Calculated properties

DFT-r2SCAN predicts that hexagonal Cr3Fe3GeAs2 in P-62m has a density of states at the Fermi energy of 0.63 per eV per atom.
r2SCAN+U predicts that monoclinic Sr6Ni2RuO12 in C2/m has a formation energy from the elements of -2.33 eV per atom.
DFT-r2SCAN predicts that monoclinic Ba2In3Sn2 in C2/m has an elastic constant C46 of -6.3 GPa.
DFT-r2SCAN predicts that orthorhombic Y3SnS2 in Immm has an imaginary dielectric function ε2 (interband only) at 3 eV of 8.2 and an imaginary dielectric function ε2 (interband only) at 5 eV of 6.5.